First-principles data

When PtAgCuIn intermetallic (space group Pmmm, no. 47) is calculated with r2SCAN meta-GGA (remark: doubtful: it includes the strain energy of another functional's geometry), the enthalpy of formation is -0.19 eV atom⁻¹.

We ran DFT-LDA on ordered PbSi1.5Ge1.5C (space group R3m, no. 160) (remark: doubtful: it includes the strain energy of another functional's geometry) and found that its enthalpy of formation is 0.53 eV atom⁻¹.